* α-cristobalite SiO2(101) with 4.9 single silanols per nm², N atom (in C2CoNO3; bonded to O and Co) of the adsorbed product of the step Co(CO)3(NO) → Co(CO)2(NO)* + CO, coverage 0.61 per nm²: PBEsol ΔSCF on r²SCAN+rVV10 geometries (remark: not checked against measurements; the product may have lower forms) N 1s CLS vs. gaseous Co(CO)3(NO) (N site bonded to O and Co) -1.35 eV
* baddeleyite-type hafnium(IV) oxide, W–O defect pair (W_{Hf}–O_{i}), charge +1, spin 1/2, about C1 symmetry, nucleus: W with 7 O at 1.87 to 2.29 Å, part of the defect, 3.72 Å from the atom with the most spin: PBEsol on HSE06 geometries (remark: transition-metal guests' couplings missed their lab check; this charge is never the stable one; the PAW potential made test molecules' isotropic parts too large; the isotropic part lacks core polarization) ¹⁸³W isotropic hyperfine coupling constant -1.19 MHz
* H-passivated Si(100)-2×1 surface made up of H–Si–Si–H dimers, gain peak (mostly the rock of CH3 bonded to O) in the infrared difference spectrum (after less before, reacting groups only, field normal to the surface, 20 cm-1 line width) of the step Si-H* + Hf(OMe)4 → Si-Hf(OMe)3* + MeOH, cell covering 1.2 square nanometres: r²SCAN+rVV10 (remark: the product may have lower forms) harmonic normal-mode frequency 1174 cm-1
* oxygen interstitial near the heterointerface of an amorphous HfO2 film on amorphous In2O3, inside the amorphous HfO2 film, 3.0 Å off interface 2, 0 state bonded to 3 hafnium and 1 oxygen, -2 state bonded to 3 hafnium: TASK (remark: one site in one model; shallow levels aren't counted) most stable defect charge state with the Fermi energy at the amorphous In2O3 valence-band edge 0.00 e, equilibrium defect charge in the n-type limit, EF = EC of amorphous In2O3 -2 e